First-principles data

Within HSE06 + Boltzmann transport with a constant relaxation time, Heusler YAu₂In (r2SCAN structure) (remark: the same calculation in r2SCAN missed its lab check on Hall coefficients for a constant mean free path; the mean Hall coefficient's sign depends on the scattering that is assumed) is found to have an ordinary RH at 295 K (low-field limit, negative if electron-like) of -0.019 ×10⁻¹⁰ m³/C. A Ga atom (bonded to 4 O; 3.45 Å from the defect) at interstitial H (charge -1; as H on metal; nearest metals Ga at 1.6 Å, In at 2.5 Å, Ga at 3.0 Å, Ga at 3.2 Å and Ga at 3.5 Å) in amorphous In-Ga oxide (In:Ga = 1:5) was studied in r²SCAN (remark: not checked against measurements; a learned potential made the glass; usually not the lowest form at this charge; without the cell's charged background, about 0.2 eV higher per unit of positive charge; with the core hole its sign may differ), where its initial-state chemical shift of the Ga 1s binding energy from its mean in the defect-free film equals -0.06 eV and its defect-induced initial-state shift in the Ga 1s binding energy of the same atom equals -0.10 eV. Within LAK on r2SCAN geometries, an O atom (neighbours Ga at 1.84 Å (which has 4 O), Ga at 1.86 Å (3 O), In at 2.30 Å (6 O); 2.48 Å from the defect) at an O vacancy (charge +1; the missing O was bonded to 2 Ga and 3 Zn; nearest metals Ga at 1.6 Å, Zn at 2.3 Å, Zn at 2.4 Å, Ga at 2.4 Å and Zn at 2.4 Å) in amorphous InGaZnO4 of low density (5.53 g/cm³) (remark: a learned potential made the glass; this form is never the stable one in HSE06) is found to have an integrated s spin density within the atom's PAW sphere of 0.007 electrons and a np↑ − np↓ within the atomic PAW sphere of 0.062 electrons. Si_C at the (111) intrinsic stacking fault in carborundum (SiC) (F4̄3m, No. 216) (charge 0, relative to its site in the bulk) was studied in PBEsol on rescaled r2SCAN geometries (VASP) (remark: not checked against measurements), where its relative energy of the site in a hexagonally stacked layer 0.3 Å from the fault centre towards the anion-terminated face equals -0.023 eV, its E_site at d = 2.2 Å from the fault center (cation-face side, hexagonal layer) equals -0.001 eV and its site energy at 2.8 Å from the fault center toward the anion face (cubic stacking) equals -0.025 eV. Within ωB97M(2)//PBE0-D3(BJ), the gas-phase reaction CoCl2(tmeda) + NH3 → CoCl(NH2)(tmeda) + HCl (tmeda: tetramethylethylenediamine) (remark: not checked against measurements) is found to have a reaction enthalpy ΔHr at T = 298 K of 132.4 kJ/mol. 1-octanethiol adsorbed on bare TiN(100) (1.78 nm² cell) was studied in transition-state theory on optB88-vdW//r2SCAN+rVV10 (remark: not checked against measurements), where its Arrhenius activation energy for molecular desorption (250 °C) equals 1.50 eV, its log10 k_des (k_des in s⁻¹) for desorption of the intact molecule at 150 °C equals 1.6, its log10 k_des (k_des in s⁻¹) for desorption of the intact molecule at 250 °C equals 5.1, its log10 k_des (k_des in s⁻¹) for desorption of the intact molecule at 350 °C equals 7.4 and its log10 k_des (k_des in s⁻¹) for desorption of the intact molecule at 450 °C equals 9.0. Within CCSD(T)//PBE0-D3(BJ), the gas-phase reaction TiCl3(OiPr) → TiCl2(OiPr) + Cl is found to have a reaction enthalpy for bond cleavage at 298 K of 391.2 kJ/mol. Ag at a substitutional site in diamond cubic elemental silicon (charge 0, spin 1/2, about Cs symmetry, nucleus: Si with 3 Si at 2.33 to 2.35 Å and 1 Ag at 2.47 Å, with the most spin, mean of 2 alike) was studied in DD-PBE0 on HSE06 geometries (remark: not the lowest state that a search found; not HSE06's ground state; may be spin-contaminated; sensitive to the k-mesh), where its spin-up minus spin-down electron count in the atom's Voronoi cell equals 0.223 electrons.